Computed values

crystal, space group, case, theory, result
(001) Sc2Nb surface, No. 12, "Sc-terminated, with Sc beneath and, on the other side, ScNb-terminated, with ScNb beneath", r²SCAN, avg. surface energy γs 1.62 J/m²; directionally averaged mean tensile surface stress f 0.7 N/m
(311) EuRh2 surface, No. 227, "Eu-terminated, with 3 Rh beneath and, on the other side, Rh-terminated, with Eu beneath", r²SCAN, avg. surface energy γs 1.61 J/m²; directionally averaged mean tensile surface stress f 1.8 N/m
YGa2, P6/mmm, "(0001) surface, ending in Y over 2 Ga and, on the other side, ending in 2 Ga over Y", r²SCAN, avg. surface energy γs 1.63 J/m²; directionally averaged mean tensile surface stress f -1.2 N/m
(111) antiperovskite Mn3IrN surface, -, "N-terminated, with Mn3Ir beneath and, on the other side, Mn3Ir-terminated, with N beneath", r²SCAN, avg. surface energy γs 1.99 J/m²; directionally averaged mean tensile surface stress f 1.4 N/m
(10-11) SrSbAsO6 surface, No. 149, "terminated by 2 O, with Sb beneath and, on the other side, O-terminated, with O and As beneath", r²SCAN, avg. surface energy γs 0.86 J/m²; energy of occupied surface states above the valence band maximum 0.89 eV; directionally averaged mean tensile surface stress f 1.0 N/m
(110) antiperovskite Fe3RhN surface, -, "FeRhN-terminated, with 2 Fe beneath and, on the other side, terminated by 2 Fe, with FeRhN beneath", r²SCAN, avg. surface energy γs 2.11 J/m²; directionally averaged mean tensile surface stress f -0.3 N/m
(001) Zr3SnO8 surface, No. 121, "terminated by 2 O, with 2 Zr beneath and, on the other side, terminated by 2 O, with ZrSn beneath", r²SCAN, avg. surface energy γs 1.29 J/m²; energy of occupied surface states above the valence band maximum 0.51 eV; lowest empty surface level below the bottom of the conduction band 0.65 eV; directionally averaged mean tensile surface stress f 2.6 N/m
(001) SrVOSe2 surface, No. 12, "SrSe-terminated, with O beneath and, on the other side, Se-terminated, with V beneath", r²SCAN, avg. surface energy γs 0.45 J/m²; directionally averaged mean tensile surface stress f 1.1 N/m
La5Cu4AuAl15, I4mm, "(101) surface, ending in Al over Au and, on the other side, ending in La over Al, Al, Cu, Al, La, Al, Al, Cu, Al, La, Al, Al, Cu, Al, La, Al, Al and Cu", r²SCAN, avg. surface energy γs 1.39 J/m²; directionally averaged mean tensile surface stress f 1.3 N/m
(10-11) CuGePSe surface, No. 160, "terminated by a half layer of Ge, with P beneath and, on the other side, terminated by a half layer of Ge, with Se beneath", r²SCAN, avg. surface energy γs 0.67 J/m²; directionally averaged mean tensile surface stress f 0.8 N/m
(0001) LiSmGe surface, No. 189, "Sm3Ge-terminated, with Li3Ge2 beneath and, on the other side, Li3Ge2-terminated, with Sm3Ge beneath", r²SCAN, avg. surface energy γs 1.44 J/m²; directionally averaged mean tensile surface stress f 0.4 N/m
molybdenum borosilicide (T2), -, "(001)-oriented surface, Si-terminated, with 2 Mo beneath and, on the other side, terminated by 2 Mo, with MoB2 beneath", r²SCAN, avg. surface energy γs 2.85 J/m²; directionally averaged mean tensile surface stress f 1.9 N/m
(110) Zn3BeS4 surface, No. 121, "S-terminated, with 2 Zn beneath and, on the other side, ZnBeS2-terminated, with S beneath", r²SCAN, avg. surface energy γs 0.58 J/m²; directionally averaged mean tensile surface stress f 0.3 N/m
germanium ditelluride (GeTe2), No. 122, "(001)-oriented surface, Ge-terminated, with 2 Te beneath and, on the other side, terminated by 2 Te, with Ge beneath", r²SCAN+rVV10, avg. surface energy γs 0.43 J/m²; directionally averaged mean tensile surface stress f 0.5 N/m
MnFe14Ga, Cmmm, "(001) surface, ending in 2 Fe over 2 Fe and 4 Fe and, on the other side, ending in MnFe2Ga over 2 Fe", r²SCAN, avg. surface energy γs 2.11 J/m²; directionally averaged mean tensile surface stress f 1.4 N/m
(110) Ca4MgAu surface, No. 216, "Mg-terminated, with 5 Ca beneath and, on the other side, Ca6Mg2Au2-terminated, with Mg beneath", r²SCAN, avg. surface energy γs 0.65 J/m²; directionally averaged mean tensile surface stress f 0.1 N/m
(001) Ti8N5 surface, No. 115, "Ti-terminated, with 2 N beneath and, on the other side, Ti2N-terminated, with Ti and N beneath", r²SCAN, avg. surface energy γs 1.82 J/m²; directionally averaged mean tensile surface stress f 4.9 N/m
AgAlGeO4, I-4, "(112) surface, ending in half a plane of O over AgAlGe and, on the other side, ending in half a plane of O over 2 O and AgAlGe", r²SCAN, avg. surface energy γs 1.18 J/m²; energy of occupied surface states above the valence band maximum 0.48 eV; directionally averaged mean tensile surface stress f -0.4 N/m
(110) anti-bixbyite triberyllium dinitride surface, -, "Be2N-terminated, with Be2N2 beneath and, on the other side, Be6N4-terminated, with Be2N beneath", r²SCAN, avg. surface energy γs 1.97 J/m²; lowest empty surface level below the bottom of the conduction band 0.20 eV; directionally averaged mean tensile surface stress f 0.9 N/m
(0001) Nb2PtGa3 surface, No. 194, "terminated by 3 Ga, with Nb beneath and, on the other side, Nb-terminated, with Pt beneath", r²SCAN, avg. surface energy γs 2.13 J/m²; directionally averaged mean tensile surface stress f 3.3 N/m
(103) YTiGe surface, No. 139, "Ti-terminated, with Ge beneath and, on the other side, Ge-terminated, with Y2Ti beneath", r²SCAN, avg. surface energy γs 1.69 J/m²; directionally averaged mean tensile surface stress f 0.8 N/m
(100) ZnSc2S4 surface, No. 227, "terminated by a half layer of Zn, with Sc2S4 beneath", r²SCAN, avg. surface energy γs 0.66 J/m²; energy of occupied surface states above the valence band maximum 0.31 eV; directionally averaged mean tensile surface stress f -0.1 N/m
(101) ordered Ge0.75Si0.25 surface, No. 115, "terminated by a half layer of Ge, with GeSi beneath", r²SCAN, avg. surface energy γs 1.32 J/m²; directionally averaged mean tensile surface stress f 0.7 N/m
(102) CuHg2GaSe4 surface, No. 82, "Se-terminated, with CuHg2GaSe2 beneath", r²SCAN+rVV10, avg. surface energy γs 0.44 J/m²; directionally averaged mean tensile surface stress f 0.3 N/m
(110) Sc2RuInC surface, No. 123, "RuInC-terminated, with 2 Sc beneath and, on the other side, terminated by 2 Sc, with RuInC beneath", r²SCAN, avg. surface energy γs 1.92 J/m²; directionally averaged mean tensile surface stress f 1.8 N/m
CaIn2HfO6, R3, "(10-14) surface, ending in O over 2 O and, on the other side, ending in O over O and O", r²SCAN, avg. surface energy γs 1.24 J/m²; energy of occupied surface states above the valence band maximum 0.90 eV; directionally averaged mean tensile surface stress f 1.1 N/m
(100) NbMnP surface, No. 62, "Nb-terminated, with Nb beneath and, on the other side, Mn-terminated, with P beneath", r²SCAN, avg. surface energy γs 2.26 J/m²; directionally averaged mean tensile surface stress f 1.3 N/m
(20-21) hexagonal mercury oxide surface, -, "O-terminated, with a half layer of Hg and Hg beneath", r²SCAN+rVV10, avg. surface energy γs 0.65 J/m²; energy of occupied surface states above the valence band maximum 0.11 eV; directionally averaged mean tensile surface stress f 0.0 N/m
(110) C15 TaCr2 surface, -, "Cr-terminated, with TaCr beneath and, on the other side, TaCr-terminated, with Cr beneath", r²SCAN, avg. surface energy γs 3.54 J/m²; directionally averaged mean tensile surface stress f 3.4 N/m
(01-12) La2Ni3Ru surface, No. 166, "terminated by 2 Ni, with La beneath and, on the other side, La-terminated, with NiRu beneath", r²SCAN, avg. surface energy γs 1.28 J/m²; directionally averaged mean tensile surface stress f 2.5 N/m
(100) Ba2BiScO6 surface, No. 225, "BiScO4-terminated, with Ba2O2 beneath and, on the other side, Ba2O2-terminated, with BiScO4 beneath", r²SCAN, avg. surface energy γs 1.11 J/m²; energy of occupied surface states above the valence band maximum 0.31 eV; lowest empty surface level below the bottom of the conduction band 1.24 eV; directionally averaged mean tensile surface stress f 1.5 N/m
(101) CaPtAs surface, No. 109, "Ca-terminated, with Ca, Ca and As beneath and, on the other side, Ca-terminated, with Pt, As, Ca and Pt beneath", r²SCAN, avg. surface energy γs 1.10 J/m²; directionally averaged mean tensile surface stress f 0.6 N/m